Formula, Symmetry, System, Method, Result
Ti3GaO, Cmcm, -, anisotropic Eliashberg theory in r2SCAN, "anisotropic Migdal–Eliashberg critical temperature T_c (r²SCAN, SOC-corrected where applicable) 3.2 K"
Ga2GeTe, I-42d, -, r²SCAN, crystal density 5.32 g cm⁻³; formation energy ΔE_cp relative to the most competing phases -19 meV per atom; energy of cohesion 3.20 eV per atom
Sr3GeO, Pnma, -, r2SCAN+rVV10, electron effective mass for density of states calculations 0.29 m0; hole density-of-states effective mass 0.46 m0; smallest vertical gap to the next band up among states near the conduction band edge 0.00 eV; electron effective mass in the lightest direction 0.14 m0; maximum directional electron effective mass 0.45 m0; energy separation between the CBM and the opposite-spin conduction band edge 0.00 eV
Pt2InGa, P21/m, -, "r2SCAN, from the optical spectrum", free-carrier plasma energy 6.27 eV
KAlF4, P4/mbm, -, r2SCAN+rVV10, ΔH_f -3.70 eV per atom
(0001)-oriented SrMg2N2 surface, P-3m1, -, r²SCAN, surface energy σ 1.06 J/m²
Sr3(BO3)2, R-3c, (01-12) surface, r²SCAN, surface energy σ 0.79 J/m²
Ni4GaGe3, Pmc21, -, r2SCAN+rVV10, "spin polarization of the current (negative for minority spin) 0.00 %; √⟨v_F²⟩ 4.97 10⁵ m/s; lowest intraband plasma frequency over all polarization directions 2.88 eV; electron mean free path–resistivity product λρ_0 13.4 10⁻¹⁶ Ω m²; resistivity × electron MFP, best axis 8.7 10⁻¹⁶ Ω m²; resistivity–mean free path product along the least favorable axis 29.8 10⁻¹⁶ Ω m²"
Ruddlesden–Popper Sr3Ti2O7, -, -, "r2SCAN, of the electrons alone, at long wavelengths", refractive index n 2.214; birefringence 0.044
(20-1)-oriented LiBi4Nb3O14 surface, C2/c, -, r2SCAN+rVV10, surface energy σ 0.95 J/m²
Cs3IO5, P4/nmm, -, r2SCANh, ΔH_f -1.21 eV per atom
orthorhombic SrSnO3, Pnma, -, r²SCAN, "phonon thermal conductivity κ_ph in the direction where it is highest, from the Boltzmann equation with r2SCAN at 300 K 4.97 W/m-K"
Sr2HfO4, P42/ncm, -, r2SCAN0, calculated bandgap 6.59 eV
cubic BaSnO3, Pm-3m, -, TASK, calculated smallest vertical gap minus fundamental gap at the TASK level 0.50 eV
MgGeAs2, I-42d, "temperature: 300, mass of: Mg, mass: 112.4", "Boltzmann equation in the hybrid HSE06, with Mg's mass set to 112.4", "average κ_L at 300 K (HSE06 BTE, one element's mass modified) 10.30 W/m-K; maximum directional κ_lat at T = 300 K from the phonon BTE with HSE06 force constants and an artificial mass for one element 10.54 W/m-K; smallest eigenvalue of κ_lat (HSE06, phonon BTE, T = 300 K, one element's mass altered) 10.17 W/m-K; lattice thermal conductivity anisotropy ratio κ_max/κ_min at 300 K (BTE, HSE06, one element's mass changed) 1.04; average κ_L without isotope scattering at 300 K (HSE06 BTE, one element's mass modified) 10.67 W/m-K; mean relative phonon linewidth at 300 K (BTE, HSE06, one element's mass changed) 0.82 %"
(01-18)-oriented Fe4Zn surface, R-3m, -, r²SCAN, surface energy σ 2.26 J/m²